Task: estimate the ωB97M-V//ωB97X-D3(BJ) result for the reaction SiH2(PH3)⁺(g) → SiH2⁺(g) + PH3(g) (remark: not checked against measurements).
Answer: dissociation energy at 0 K 2.49 eV

Task: estimate the r2SCAN ΔSCF on r2SCAN+rVV10 geometries result for an N atom (bonded to C and W, and to Al of the surface) of intact adsorbed W(NtBu)2(NMe2)2 on bare α-Al2O3(0001) (coverage 0.73 per nm²) (remark: its lab check passed, but had no case like this).
Answer: N 1s core ionization energy (relative to the vacuum level of the surface with no adsorbate, calibrated using one experimental peak) 402.83 eV

Task: estimate the scalar-relativistic ωB97M-V result for a pair of neutral Ge and W atoms in vacuum (vs. E_cm, classical scattering on the repulsive part of V(r), lowest state found) (remark: not checked against measurements).
Answer: MTCS at 100 eV 4.59 Å², MTCS at 300 eV 2.94 Å², MTCS at 1000 eV 1.67 Å² and MTCS at 3000 eV 0.939 Å²

Q: What does RPBE ΔSCF on r2SCAN+rVV10 geometries give for a C atom (bonded to 3 H and Si; one of 3 alike) of intact adsorbed SiMe3(OMe) on bare TiN(100) (coverage 0.86 per nm²) (remark: its lab check passed, but had no case like this; the hole is probably overscreened in this small cell)?
A: The Fermi-referenced C 1s XPS binding energy calibrated to a single measured peak is 285.63 eV.

Task: estimate the rev-vdW-DF2 result for SiCl2 adsorbed on Si-terminated ZrSi2(021) (axes c < a < b) (remark: this method missed its lab check).
Answer: binding energy to the surface (negative if bound) -2.33 eV and E_f [HCl(g)/SiH4(g)/H2(g) reference] -2.52 eV

Task: estimate the rev-vdW-DF2//r2SCAN+rVV10 result for the ligand transfer F* + HCl → Cl* + HF, which hands Cl to the added Zr atom (originally bonded to 6 F) on β-ZrF4(100) carrying one extra ZrF4 formula unit (in-plane supercell area: 1.54 nm2) (remark: r2SCAN+rVV10 missed its lab check on barriers; the saddle may be that of another motion).
Answer: reaction barrier with respect to the adsorbed reactant 0.13 eV, relative energy of the transition state, with the separated reactants as zero -0.34 eV, reverse barrier height referenced to the adsorbed products 0.23 eV and overall energy barrier, desorption included (largest energy rise from any state to any later state) 0.94 eV

Q: What does scalar-relativistic r2SCAN give for a pair of neutral Ne and Cr atoms in vacuum (lowest electronic state found, unrestricted calculation)?
A: The number of unpaired electrons (n_α − n_β) at r = 0.4 Å is 0.00, the number of unpaired electrons (n_α − n_β) at r = 0.45 Å is 0.00, the number of unpaired electrons (n_α − n_β) at r = 0.5 Å is 0.00, the number of unpaired electrons (n_α − n_β) at r = 0.6 Å is 0.00, the number of unpaired electrons (n_α − n_β) at r = 0.7 Å is 0.00 and the number of unpaired electrons (n_α − n_β) at r = 0.8 Å is 0.00.

Task: estimate the transition-state theory on r2SCAN+rVV10 result for the reaction MoCl5 → MoCl4* + Cl* at a full inhibitor layer of pyridine (bound by pyridine → C5H4N* + ½ H2; 4.6 per nm²) on bare Mo(110) (1.54 nm² cell, gas at 10 Pa) (remark: not checked against measurements; each molecule is taken to wait as the bound ion; the adsorbed precursor is ionized, so this holds only at about one per cell; with estimated vibrations).
Answer: log10 of the one-way (forward) rate per site in s⁻¹ at 400 °C, with no reverse reaction 4.1

Q: What does r2SCAN-D4//ωB97X-D3(BJ) give for the gas-phase dissociative electron attachment e⁻ + (CF3)2C=CH2 → CF3CCH2 + CF3⁻ (parent molecule: hexafluoroisobutene) (remark: not checked against measurements)?
A: The thermochemical onset at 0 K is 2.65 eV.

Task: estimate the B2GP-PLYP-D3(BJ)//ωB97X-D3(BJ) result for the reaction HCS(g) → CH(g) + S(g) (remark: not checked against measurements).
Answer: BDE(0 K) 5.98 eV

Q: What does ωB97M-V//PBE0-D3(BJ) give for the gas-phase reaction MgF2 + NH3 → MgF(NH2) + HF (remark: not checked against measurements)?
A: The ΔH_298K for the reaction is 113.3 kJ mol⁻¹, the free energy change ΔG for the reaction at 298 K, 1 bar is 110 kJ mol⁻¹, the free energy change ΔG for the reaction at 500 K, 1 bar is 107 kJ mol⁻¹ and the free energy change ΔG for the reaction at 700 K, 1 bar is 103 kJ mol⁻¹.

Q: What does scalar-relativistic r2SCAN give for a pair of neutral Nb and Ag atoms in vacuum (lowest electronic state found, unrestricted calculation) (remark: spin-contaminated, so the true ground state's may differ)?
A: The number of unpaired electrons (n_α − n_β) at r = 0.45 Å is 2.

Q: What does r2SCAN+rVV10 give for a freestanding ZrO2 membrane with (001) faces and 6 cation layers, derived from the polar oIII polymorph (Pca2_1) (polar along c, added Cl⁻/H⁺ ion pairs at 1 per 27 Å² cell, anion on the positive face and cation on the negative) (remark: not checked against measurements)?
A: The mean Bader charge of the cations in cation layer 1 from the face the polarization points toward is 2.61 e, the mean Bader charge of the cations in cation layer 2 from the face the polarization points toward is 2.68 e, the mean Bader charge of the cations in cation layer 3 from the face the polarization points toward is 2.68 e, the mean Bader charge of the cations in cation layer 4 from the face the polarization points toward is 2.68 e, the mean Bader charge of the cations in cation layer 5 from the face the polarization points toward is 2.68 e and the mean Bader charge of the cations in cation layer 6 from the face the polarization points toward is 2.63 e.

Task: estimate the DFT-PBEsol result for LaNiBN in P4/nmm (r2SCAN-optimized geometry).
Answer: average carrier speed at the Fermi level 5.20 ×10⁵ m/s

Q: What does DFT-r2SCAN give for V_O close to the interface in SiO2/Si(001) model 3 (0.3 Å into the Si from interface 1, at a site bonded to 2 Si, Fermi level at the VBM of Si, against O2 molecules) (remark: one site in one model; not checked against measurements)?
A: The ΔE_f, charge state 0 is 5.14 eV.

Q: What does r2SCAN+rVV10 give for CF2 on hydroxyl-covered wurtzite ZnO(0001), bridging OH density 5.6 nm⁻² (coverage 0.92 per nm², reacted: split into CF (on O and Zn) and F (on Zn), 1 C-F bond opened) (remark: not checked against measurements; the slab has an unscreened polarization field; other products may be lower)?
A: The adsorption energy with surface reaction, referenced to the gas-phase molecule (exothermic negative) is -3.87 eV.